Computed values

Compound & Space group & System & Method & Remark & Result \\
\hline
BaPd$_2$S$_4$ & P2$_1$/m & palladium vacancy, site 2e at 0.52 0.25 0.01 & r2SCAN with HSE06 band edges & further charges may be stable & unpaired-spin count for q = +2 0.00; unpaired-spin count for q = +1 1; unpaired-spin count for q = -1 1; unpaired-spin count for q = -2 0.00 \\
LiYbSb & Pnma & single aluminum impurity atom & DFT-r2SCAN & it replaces Sb & ΔH$_{soln}$ (at solute saturation) 0.29 eV; relaxation volume ΔV$_{rel}$ -0.3 Å³ per solute atom \\
AgCdAlTe$_3$ & Cm & silicon incorporated on the aluminum sublattice, in the growth that favours it most & r2SCAN+rVV10 with HSE06 band edges & - & defect formation energy E^f for a mid-gap Fermi level 0.89 eV \\
BaSb$_2$O$_4$ & C2/m & - & r2SCAN+rVV10 & - & electron affinity (EA) of a single layer 1.92 eV; monolayer thickness excluding van der Waals radii 6.27 Å; single-layer strain on separation from the parent crystal 0.0 %; center-to-center distance between adjacent layers in the bulk 9.76 Å; shortest interlayer contact distance d$_{min}$ 3.75 Å \\
Ca$_2$Pt$_2$Ag & Immm & (101) slab, terminated by half a plane of Ag over Ca & DFT-r2SCAN & - & mean tensile surface stress (τ$_{11}$ + τ$_{22}$)/2 1.5 N/m \\
SrCu$_2$Ga$_5$ & Immm & (100) slab, terminated by SrCu$_2$Ga$_5$ over SrCu$_2$Ga$_5$ & DFT-r2SCAN & - & mean tensile surface stress (τ$_{11}$ + τ$_{22}$)/2 1.9 N/m \\
anti-K2NiF4-type Ca$_4$As$_2$O & - & (001) slab, terminated by Ca over As, from the bulk band edges & DFT-HSE06 & - & electron affinity 2.01 eV \\
Zr$_5$Ti$_7$O$_{24}$ & Pc & zirconium vacancy, site 2a at 0.78 0.25 0.72 & r2SCAN with HSE06 band edges & - & unpaired-spin count for q = +4 0.00; unpaired-spin count for q = +3 1; unpaired-spin count for q = +2 0.00; unpaired-spin count for q = 0 0.00; unpaired-spin count for q = -2 0.00; unpaired-spin count for q = -4 0.00 \\
Zr$_4$GeN$_2$ & Cmcm & (001) slab, terminated by ZrGe over Zr & DFT-r2SCAN & - & WF 3.68 eV \\
Hf3SiO8 & I-42m & interstitial Si & r2SCAN with HSE06 band edges & - & unpaired-spin count for q = +4 0.00; unpaired-spin count for q = +2 0.00; unpaired-spin count for q = 0 0.00; unpaired-spin count for q = -1 1; unpaired-spin count for q = -2 0.00; unpaired-spin count for q = -3 1 \\
alpha-RhBi$_2$ & - & (010) slab, terminated by Bi over Rh & DFT-r2SCAN & - & specific surface energy 0.78 J m⁻² \\
LaAgO$_2$ & P6$_3$/mmc & (10$\bar{1}$1) slab, terminated by half a plane of La over O & DFT-r2SCAN & - & specific surface energy 0.80 J m⁻² \\
carbon (C) & Fd$\bar{3}$m & complex formed by a substitutional magnesium atom and the carbon self-interstitial & DFT-r2SCAN & Mg_C–C_i(+2) has rearranged away from the named sites; Mg_C–C_i(+1) has rearranged away from the named sites & double donor level (2+/+) above E$_v$ 1.72 eV \\
AgZn$_2$AlS$_4$ & I$\bar{4}$2m & nickel incorporated on the zinc sublattice & r2SCAN with HSE06 band edges & - & donor level (+/0) above E$_v$ 0.45 eV; donor level (+/0) below E$_c$ 2.64 eV; acceptor level (0/-) above E$_v$ 2.20 eV; acceptor level (0/-) below E$_c$ 0.89 eV \\
V$_{0.25}$Cr$_{0.75}$ & Im$\bar{3}$m & chemically disordered alloy & DFT-r2SCAN & - & alloy mixing energy E$_{mix}$ 34.2 meV atom⁻¹; regular-solution interaction parameter 0.182 eV per shared site; density 6.63 g/cm3; departure of the cell volume from Vegard's law (positive if larger) -0.7 % \\
V$_2$Te$_2$O$_9$ & P2$_1$/c & hydrogen in an interstitial position & r2SCAN with HSE06 band edges & - & zero-phonon transition energy for hole capture by the q = 0 defect 2.10 eV; relaxation energy for hole capture in charge state 0 0.75 eV; mean phonon energy of the q → q + 1 hole-capture transition with q = 0 76 meV; classical hole capture barrier (q = 0) 0.61 eV; E$_{em}$ (radiative h⁺ capture, initial charge 0) 1.35 eV; spectral width of the emission at T = 300 K (h⁺ capture, initial q = 0) 0.59 eV \\
indium antimonide-IV & Cmcm & (010) slab, terminated by In$_2$Sb$_2$ over InSb & r2SCAN+rVV10 & - & outward shift δz of outer In atoms with respect to mid-slab -0.34 Å; outward shift δz of outer Sb atoms with respect to mid-slab 0.10 Å \\
Ga7AlSb8 & F-43m & Mg on Ga's site, site 24g at 0.0 0.25 0.25 & DFT-HSE06 & - & acceptor level (0/-) above E$_v$ 0.02 eV; acceptor level (0/-) below E$_c$ 0.91 eV \\
Ag$_2$InSbS$_4$ & Pmn2$_1$ & (010) slab, terminated by Ag$_2$S$_2$ over Sb & r2SCAN+rVV10 & - & outward shift δz of outer S atoms with respect to mid-slab 0.13 Å; outward shift δz of outer Ag atoms with respect to mid-slab -0.54 Å \\
SnHgCu$_{2}$Te$_{2}$Se$_{2}$ & C2 & antisite selenium on the tellurium sublattice, Δμ at the growth limit of lowest defect ΔH$_{f}$ & r2SCAN+rVV10 with HSE06 band edges & - & defect formation energy E^f for a mid-gap Fermi level 0.10 eV \\
MnPd6In & P4/mmm & (001) surface, ending in 2 Pd over MnPd & DFT-r2SCAN & - & WF 4.92 eV \\
Fr$_3$Lu(PO$_4$)$_2$ & P$\bar{3}$m1 & fluorine incorporated on the oxygen sublattice, site 2d at 1/3 2/3 0.87, in the growth that favours it most & r2SCAN with HSE06 band edges & - & defect formation energy at the valence band maximum (q = +1) -2.53 eV; defect formation energy at the valence band maximum (q = 0) 2.04 eV; defect formation energy at the valence band maximum (q = -1) 5.80 eV \\
Y2Se3 & Fddd & Y vacancy, site 16g at 0.12 0.12 0.38, in the growth that favours it most & r2SCAN+rVV10 with HSE06 band edges & further charges may be stable & defect formation energy E^f for a mid-gap Fermi level 2.58 eV \\
La$_3$AlCrS$_7$ & P2$_1$ & (10$\bar{1}$) slab, terminated by S over S and La & DFT-r2SCAN & - & outward shift δz of outer S atoms with respect to mid-slab -0.21 Å \\
CeSn$_3$ & Pm$\bar{3}$m & (110) slab, terminated by half a plane of CeSn over 2 Sn & DFT-r2SCAN & - & specific surface energy 0.74 J m⁻² \\
Y$_2$AlGe$_3$ & Pnma & neutral germanium vacancy, site 4c at 0.03 0.25 0.68, Ge-rich & DFT-r2SCAN & - & defect formation energy without geometry optimisation 0.93 eV \\
Ti$_6$O & P$\bar{3}$1c & single aluminum impurity atom & DFT-r2SCAN & it replaces Ti; with a chemical potential of -0.03 eV for the replaced atom & solution energy relative to the elemental solute -0.12 eV \\
Ag2Ni2TeO6 & C2/m & (001) surface, ending in half a plane of Ag over 3 O, from the bulk band edges & DFT-HSE06 & - & electron affinity 2.34 eV \\
stillwellite-type strontium borophosphate & - & (10$\bar{1}$0) slab, terminated by O (out of SrPO) over O, SrP (out of SrPO) and O, from the bulk band edges & DFT-HSE06 & - & electron affinity 0.82 eV \\
sinoite (disilicon dinitride oxide) & - & silicon vacancy & DFT-HSE06 & the host may rearrange around v_Si(-2); v_Si can rearrange into a lower defect & transition level (0/2-) above E$_v$ 2.66 eV; transition level (0/2-) below E$_c$ 3.95 eV \\
Mg$_2$NiO$_3$ & Immm & (103) slab, terminated by Mg$_2$NiO$_3$ over Mg$_2$NiO$_3$ & r2SCAN+U & - & site-projected magnetic moment of the outermost Ni atoms 1.66 μ_B \\
ferroelectric orthorhombic hafnium oxide & - & complex formed by titanium incorporated on the hafnium sublattice and the oxygen self-interstitial & DFT-HSE06 & Ti_Hf–O_i(-6) may not be converged & μ$_{spin}$(q = -6) 2 μ_B \\